First-principles data

r2SCAN ΔSCF on r2SCAN+rVV10 geometries run on hydroxyl-terminated α-Al2O3(0001) at a bridging OH coverage of 15.3 nm⁻², Si atom (in a molecule with no bond to the surface; bonded to N and 3 C) of intact adsorbed SiMe3(NMe2), coverage 0.73 per nm² (remark: not checked against measurements) finished: Si 2p3/2 binding energy shift with respect to Si bound to one N and 3 C in gaseous (dimethylamino)trimethylsilane = -0.59 eV, initial-state part of the Si 2p3/2 BE shift, referenced to Si bonded to N and 3 C in gaseous SiMe3(NMe2) = 0.17 eV, final-state (screening) contribution to the Si 2p3/2 binding-energy shift relative to Si bonded to N and 3 C in gaseous SiMe3(NMe2) = -0.76 eV